crystal; method; remark; result
GaSb/In0.125Al0.5625Ga0.3125As0.5Sb0.5 heterostructure, (001) orientation, at the in-plane lattice constant of GaSb; HSE06 with spin–orbit coupling; -; "conduction band offset of the second layer with respect to the first layer 0.0930 eV; valence band offset of the first layer with respect to the second layer 0.409 eV; computed Eg(first layer) 0.589 eV; computed Eg(second layer) 1.09 eV"
GaAs/In0.3125Al0.25Ga0.4375P heterostructure, (001) orientation, at the in-plane lattice constant of AlAs; HSE06 with spin–orbit coupling; -; "conduction band offset of the second layer with respect to the first layer 0.215 eV; valence band offset of the first layer with respect to the second layer 0.527 eV; computed Eg(first layer) 1.27 eV; computed Eg(second layer) 2.01 eV"
SiGe (Ge fraction 0.71875)/SiSn (Sn fraction 0.09375) heterostructure, (001) orientation, at the in-plane lattice constant of Si; HSE06 with spin–orbit coupling; -; "conduction band offset of the second layer with respect to the first layer -0.295 eV; valence band offset of the first layer with respect to the second layer 0.358 eV; computed Eg(first layer) 0.630 eV; computed Eg(second layer) 0.693 eV"
ZnSTe (Te fraction 0.375)/MgS heterostructure, (001) orientation, at the in-plane lattice constant of GaAs; HSE06 with spin–orbit coupling; -; "conduction band offset of the second layer with respect to the first layer 0.416 eV; valence band offset of the first layer with respect to the second layer 2.09 eV; computed Eg(first layer) 2.03 eV; computed Eg(second layer) 4.53 eV"
KNbO3/La0.5Y0.5ScO3 on Ba0.5Sr0.5TiO3(001); a dielectric-dependent hybrid with spin–orbit coupling; this method failed a lab check: barrier for electrons; conduction band offset of the second layer with respect to the first layer 3.34 eV
Al0.9375Ga0.0625As0.5625P0.4375/GaAs heterostructure, (110) orientation, at the in-plane lattice constant of GaAs; HSE06 with spin–orbit coupling; -; "conduction band offset of the second layer with respect to the first layer 0.0101 eV; valence band offset of the first layer with respect to the second layer -0.697 eV; computed Eg(first layer) 1.99 eV; computed Eg(second layer) 1.30 eV"
In0.6875Al0.3125As0.75Sb0.25/GaAsSb (Sb fraction 0.875) heterostructure, (001) orientation, at the in-plane lattice constant of GaAs0.125Sb0.875; HSE06 with spin–orbit coupling; -; "conduction band offset of the second layer with respect to the first layer 0.315 eV; valence band offset of the first layer with respect to the second layer -0.411 eV; computed Eg(first layer) 0.667 eV; computed Eg(second layer) 0.570 eV"
AlGaAs (Al fraction 0.6875)/AlGaAs (Al fraction 0.0625) heterostructure, (001) orientation, at the in-plane lattice constant of GaAs; HSE06 with spin–orbit coupling; -; "conduction band offset of the second layer with respect to the first layer -0.220 eV; valence band offset of the first layer with respect to the second layer -0.361 eV; computed Eg(first layer) 1.95 eV; computed Eg(second layer) 1.37 eV"
In0.25Al0.125Ga0.625As/AlGaAs (Al fraction 0.375) heterostructure, (001) orientation, at the in-plane lattice constant of GaAs; HSE06 with spin–orbit coupling; -; "conduction band offset of the second layer with respect to the first layer 0.409 eV; valence band offset of the first layer with respect to the second layer 0.248 eV; computed Eg(first layer) 1.16 eV; computed Eg(second layer) 1.81 eV"
In0.4375Al0.4375Ga0.125As0.5P0.125Sb0.375/Hg0.25Zn0.5625Cd0.1875S0.375Te0.625 heterostructure, (110) orientation, at the in-plane lattice constant of InP; HSE06 with spin–orbit coupling; this method failed a lab check: barrier for electrons; conduction band offset of the second layer with respect to the first layer -0.269 eV
MgS0.1875Se0.8125/InP on InP(110); HSE06 with spin–orbit coupling; this method failed a lab check: barrier for electrons; conduction band offset of the second layer with respect to the first layer -0.759 eV
ZnCdSe (Zn fraction 0.875)/ZnSeTe (Te fraction 0.3125) heterostructure, (001) orientation, at the in-plane lattice constant of Zn0.875Cd0.125Se; HSE06 with spin–orbit coupling; -; "conduction band offset of the second layer with respect to the first layer 0.229 eV; valence band offset of the first layer with respect to the second layer -0.516 eV; computed Eg(first layer) 2.14 eV; computed Eg(second layer) 1.85 eV"
β-(In0.125Ga0.875)2O3/β-Ga2O3 heterostructure, (−201) orientation, at the in-plane lattice constant of β-Ga2O3; a dielectric-dependent hybrid with spin–orbit coupling; -; "conduction band offset of the second layer with respect to the first layer 0.0345 eV; computed Eg(first layer) 4.87 eV; computed Eg(second layer) 5.05 eV"
InAlAs (In fraction 0.5)/InAlAs (In fraction 0.6875) heterostructure, (001) orientation, at the in-plane lattice constant of InAs; HSE06 with spin–orbit coupling; -; "conduction band offset of the second layer with respect to the first layer -0.231 eV; valence band offset of the first layer with respect to the second layer -0.0473 eV; computed Eg(first layer) 1.03 eV; computed Eg(second layer) 0.749 eV"
In0.5Ga0.5As0.3125P0.6875/InGaAs (In fraction 0.25) heterostructure, (001) orientation, at the in-plane lattice constant of In0.25Al0.75As; HSE06 with spin–orbit coupling; -; "conduction band offset of the second layer with respect to the first layer -0.280 eV; valence band offset of the first layer with respect to the second layer -0.267 eV; computed Eg(first layer) 1.41 eV; computed Eg(second layer) 0.860 eV"
Ge/Si0.3125Ge0.6875 on Si0.3125Ge0.6875(001); HSE06 with spin–orbit coupling; -; "conduction band offset of the second layer with respect to the first layer -0.0923 eV; valence band offset of the first layer with respect to the second layer 0.324 eV; computed Eg(first layer) 0.699 eV; computed Eg(second layer) 0.931 eV"
Al0.75Ga0.25As0.3125P0.6875/AlGaAs (Al fraction 0.25) heterostructure, (001) orientation, at the in-plane lattice constant of AlP; HSE06 with spin–orbit coupling; -; "conduction band offset of the second layer with respect to the first layer 0.365 eV; valence band offset of the first layer with respect to the second layer -0.743 eV; computed Eg(first layer) 1.99 eV; computed Eg(second layer) 1.61 eV"
GaAs0.6875P0.3125/Al0.1875Ga0.8125As0.1875P0.8125 on GaAs(001); HSE06 with spin–orbit coupling; -; "conduction band offset of the second layer with respect to the first layer -0.0899 eV; valence band offset of the first layer with respect to the second layer 0.248 eV; computed Eg(first layer) 1.55 eV; computed Eg(second layer) 1.71 eV"
In0.5Al0.4375Ga0.0625As/InAlP (In fraction 0.6875) heterostructure, (001) orientation, at the in-plane lattice constant of InP; HSE06 with spin–orbit coupling; -; "conduction band offset of the second layer with respect to the first layer 0.280 eV; valence band offset of the first layer with respect to the second layer 0.251 eV; computed Eg(first layer) 1.30 eV; computed Eg(second layer) 1.83 eV"
PbSnO3/Ba0.5Pb0.5ZrO3 on Ba0.5Pb0.5ZrO3(001); a dielectric-dependent hybrid with spin–orbit coupling; this method failed a lab check: barrier for electrons; conduction band offset of the second layer with respect to the first layer 1.51 eV
GaSb/In0.1875Al0.25Ga0.5625Sb on GaSb(001); HSE06 with spin–orbit coupling; -; "conduction band offset of the second layer with respect to the first layer 0.175 eV; valence band offset of the first layer with respect to the second layer 0.0417 eV; computed Eg(first layer) 0.589 eV; computed Eg(second layer) 0.806 eV"
In0.125Al0.5625Ga0.3125N/AlGaN (Al fraction 0.5625) heterostructure, (0001) orientation, at the in-plane lattice constant of In0.125Ga0.875N; HSE06 with spin–orbit coupling; -; "conduction band offset of the second layer with respect to the first layer 0.389 eV; computed Eg(first layer) 3.61 eV; computed Eg(second layer) 3.96 eV"
AlGaSb (Al fraction 0.875)/InAsSb (Sb fraction 0.125) heterostructure, (001) orientation, at the in-plane lattice constant of AlSb; HSE06 with spin–orbit coupling; -; "conduction band offset of the second layer with respect to the first layer -1.42 eV; valence band offset of the first layer with respect to the second layer 0.0608 eV; computed Eg(first layer) 1.46 eV; computed Eg(second layer) 0.102 eV"
Al0.125Ga0.875Sb/Al0.25Ga0.75Sb on In0.0625Al0.9375Sb(001); HSE06 with spin–orbit coupling; -; "conduction band offset of the second layer with respect to the first layer 0.112 eV; valence band offset of the first layer with respect to the second layer 0.0630 eV; computed Eg(first layer) 0.557 eV; computed Eg(second layer) 0.733 eV"